Formula & Space group & Theory & Result \\
\hline
B$_2$F$_2$FeO$_3$ & Cm & r2SCAN+U & max. atomic moment 3.45 Bohr magnetons; saturation magnetization 0.00 T; min(E$_{non}$-FM) − E$_{FM}$ -1 meV per magnetic atom \\
CuSrTe$_3$Y & Cmcm & r2SCAN+rVV10 & shear modulus 12 GPa; Young's modulus of elasticity 34 GPa \\
Rb2KYF6 & P21/c & r2SCAN & calculated E$_g$^dir 7.38 eV \\
F$_4$LiMn & P1 & r2SCAN+U & E$_{form}$ -2.84 eV/atom \\